First-principles data

At the PBEsol+SOC level, Mg2CuAs2O8(001) surface [No. 2] (6.2 Å thick film) shows a magnetic moment of 0.08 μB/atom.

According to HISS, a (10-10) film of Zr6VGa2 (about 13 Å thick (on the ordered crystal's own axes), with Al for the outermost Ga) (remark: doubtful) has a magnetic moment of 0.19 μB/atom.

At the LDA level, UCuGa(11-20) surface [No. 194] (9.1 Å thick film) shows a magnetic moment of 0.80 μB/atom.

At the PBEsol level, the (100) surface of Mn4Co3Ni [I4/mmm] (4.0 Å film) shows a magnetic moment of 1.97 μB/atom.